According to r2SCAN+rVV10, polar orthorhombic (Pca21) ZrO2 with Ba on 6.25% of the cation sites and compensating vacancies on 3.12% of the O sites ((001) film at -2% biaxial strain, one quasi-random Zr30Ba2O62 cell, single domain, axis 1 the long one and 3 along the polarization as counted from fluorite) (remark: not checked against measurements) has an elastic stiffness constant C$_{44}$ of 85 GPa, an elastic stiffness constant C$_{55}$ of 86 GPa and an elastic stiffness constant C$_{66}$ of 117 GPa.